First-principles data

Calculations on Li3FeF6 (C2, monoclinic) with r2SCAN+U yield a cell volume per atom of 10 A^3/atom.